Simulation summary

Compound, Space group, Theory, Remark, Bulk modulus K [GPa]
WTaGeSi₃, Amm2, PET-MAD-S 1.6 (machine-learned potential), -, 167
Ga₂Al₃N₅, R3m, PET-OMAD-S (machine-learned potential), -, 189
Ti₂GaC, R-3m, DFT-PBEsol, -, 148
SrAg4P2, R-3m, PET-MAD-S 1.6 (machine-learned potential), -, 64
HfNbSn, I4mm, PET-OMat-S (machine-learned potential), -, 128
W3Fe, Fm-3m, SevenNet-l3i5 (machine-learned potential), not the ground state, 254
Y₂Fe₄Si₃Ge, Amm2, DFT-PBEsol, -, 151
Ca₆Se₃TeS₂, C2/m, DFT-PBEsol, -, 52
KNaZr₂O₆, Cm, SevenNet-0 (machine-learned potential), doubtful: the cell is unstable against strain in DFT, 71
Pt2AgCu, P4mm, DFT-PBEsol, -, 203
SrPdH₂, R-3m, vdW-DF-cx, -, 41
V₄AgCuC₂, P-6m2, PET-MAD-S 1.6 (machine-learned potential), -, 159
CaZrP, P4/nmm, PET-MAD-S 1.6 (machine-learned potential), -, 78
W₅MoAl₂, P-4m2, DFT-PBEsol, -, 263
BaSr₃CaO₅, Cm, DFT-PBEsol, -, 91
CuAlBr4, I-4, DFT-HSE06, -, 6
MoNi₆Zn, P4/mmm, DFT-HSE06, -, 211
YAgSi, P6₃mc, PET-OMAD-S (machine-learned potential), -, 91
W₂TiSiC₄, P3m1, HISS, -, 239
PbGe₇, P-4m2, MACE-MPA-0 (machine-learned potential), -, 58
Sr₂ZnNi₃Si₄N₂, C222, DFT-PBEsol, -, 123
CdHgZn2Te4, P3m1, Stillinger-Weber (force field), -, 48
Ge₅SiN₈, R-3m, PET-MAD-S 1.6 (machine-learned potential), -, 244
BeMgCd₂Te₂Se₂, Cmm2, DFT-PBEsol, -, 49
Cd₄SeS₂Te, Pm, Stillinger-Weber (force field), -, 54
Al₃P₂As, P6₃mc, PET-MAD-S 1.6+D3(BJ) (machine-learned potential), -, 79
SiSbTe₃, R-3, rVV10, -, 27
Sr₃BaS₄, Cmmm, MACE-MPA-0 (machine-learned potential), -, 45
Ni5Ag3, Cmmm, DFT-PBEsol, -, 174
V₄Cu₂CN, P-3m1, PET-OMAD-S (machine-learned potential), -, 179
Hg₂Cd₃S₂Te₃, R3m, PET-OMat-S (machine-learned potential), -, 38
Rb₂TeBr₄I₂, I4/m, PET-OMat-S (machine-learned potential), -, 7